Crystal & System & Method & Remark & Result \\
\hline
amorphous TiSi2O6 & one CH4 molecule, at one cell's lowest site, centred 3.24 Å from the nearest atom of the undisturbed glass, closest contact H to O 2.45 Å, at rest & r2SCAN+rVV10 & a learned potential made the glass & Bader charge of the molecule 0.00 e; longest bond length in the molecule 1.093 Å; largest displacement of an atom of the glass 0.06 Å; strain energy of the glass 0.00 eV \\
[Sc(NO3)(OH)(H2O)4]+ (solvent: water) & distorted pentagonal bipyramidal, singlet, ligand bound by 2 O; ligand, in any protonation state: nitrate & ωB97M-V/SMD//B3LYP-D4 with no outer waters & - & HOMO energy -11.101 eV; LUMO energy (may be a diffuse state) 0.404 eV; continuum solvation energy -403.2 kJ/mol; dipole moment (about the center of mass) 19.25 D \\
the reaction Ti(N(CH3)2)2Cl2* → Ti(CH3NCH2)(N(CH3)2)Cl2* + H* on Si-terminated C54-TiSi2(111) precovered with 8.8 Si per nm² & 1.36 nm² cell & r2SCAN+rVV10//rev-vdW-DF2 & the same calculation in rev-vdW-DF2 missed its lab check on clean surfaces' barriers & activation barrier from the adsorbed reactant 1.07 eV; energy of the transition state relative to the gas-phase reactant 0.07 eV \\
H_i in the interfacial region of GeO2 on Ge(001) & 0.1 Å into the Ge from interface 2, bonded to 1 O at charge +1, bonded to 1 O at charge -1 & HSE06 & one site in one model; a metastable level; the H stays a proton, with its electrons on the stack's own atoms; this method missed its lab check & transition level above valence band of Ge (0/-1) 0.15 eV; transition level below conduction band of Ge (0/-1) 0.52 eV; transition level above valence band of amorphous GeO2 (0/-1) 3.32 eV; transition level below conduction band of amorphous GeO2 (0/-1) 1.87 eV \\